Calculated properties

Q: What does DFT (r2SCAN) give for the (10-12) surface of ZrNb2C3 [P-3m1]?
A: The vacuum work function is 3.5 eV.

Q: What does DFT (r2SCAN) give for the (114) surface of TaMo4 [I4/mmm]?
A: The vacuum work function is 3.9 eV.

Q: What does r2SCAN+rVV10 give for La₂MgSb₄(112) surface [P4̄m2, No. 115]?
A: The vacuum work function is 4.2 eV.

Q: What does DFT (r2SCAN) give for HfPt₃(001) surface [Pmmn, No. 59]?
A: The vacuum work function is 5.3 eV.